Task: estimate the DFT-r2SCAN result for Bi on Rh's site in RhAl (Pm-3m).
Answer: Bi Bader charge -0.71 e, magnetic moment on the Bi atom 0 μ_B, defect relaxation volume 17.6 Å^3, nearest Bi–Al separation 2.75 Å and nearest Bi–Rh separation 3.00 Å

Task: estimate the DFT-r2SCAN result for vacancy-mediated Bi diffusion in tantalum diboride (TaB2) (P6/mmm, no. 191) (Ta-site substitutional–vacancy pair, vacancy also on the Ta site).
Answer: Bader charge on Bi in the most stable configuration 1.04 e, magnetic moment of Bi in the lowest-energy state 0 μ_B, defect-induced volume change upon relaxation, lowest-energy state 7.7 Å^3, d_min(Bi-B) in the lowest-energy configuration 2.37 Å and d_min(Bi-Ta) in the lowest-energy configuration 2.98 Å

Q: What does DFT-r2SCAN give for Bi at the Y position (Bi_Y) in cubic yttrium(III) oxide (Ia-3, no. 206) (charge -2, on the Y site with 6 O at 2.25 to 2.33 Å, atom: Bi with 4 O at 2.25 to 2.71 Å, part of the defect)?
A: The Bi Bader charge q (ground state) is 0.72 e.

Q: What does DFT-r2SCAN give for vacancy-mediated Bi diffusion in molybdenum monophosphide (MoP) (P-6m2, no. 187) (P-site substitutional–vacancy pair, vacancy also on the P site)?
A: The Bader charge on Bi in the most stable configuration is -0.14 e, the magnetic moment of Bi in the lowest-energy state is 0 μ_B, the defect-induced volume change upon relaxation, lowest-energy state is 8.1 Å^3, the d_min(Bi-Mo) in the lowest-energy configuration is 2.62 Å and the d_min(Bi-P) in the lowest-energy configuration is 3.14 Å.

Task: estimate the DFT-r2SCAN result for vacancy-mediated Bi diffusion in copper (Cu) (Fm-3m, no. 225) (Cu-site substitutional–vacancy pair, vacancy also on the Cu site).
Answer: Bader charge on Bi in the most stable configuration 0.19 e, magnetic moment of Bi in the lowest-energy state 0 μ_B, defect-induced volume change upon relaxation, lowest-energy state 11.4 Å^3 and d_min(Bi-Cu) in the lowest-energy configuration 2.59 Å

Q: What does r²SCAN+rVV10 give for one Bi atom on free-standing monolayer 1H-WS2 with O in place of one S of the upper face (where it lands from below)?
A: The net Bader charge of Bi is 0.10 e, the Hirshfeld spin moment of Bi is 2.70 μ_B, the total magnetisation is 3 μ_B and the minimum Bi–S separation is 3.61 Å.

Q: What does DFT-r2SCAN give for Bi migration by the vacancy mechanism in WC (P-6m2) (on C's site, paired with a vacancy of C)?
A: The QTAIM (Bader) net atomic charge of Bi at the saddle point is -0.30 e, the Bi magnetic moment at the saddle point is 0 μ_B, the transition-state relaxation volume is 23.5 Å^3, the shortest Bi–W separation in the transition-state geometry is 2.36 Å and the shortest Bi–C separation in the transition-state geometry is 2.36 Å.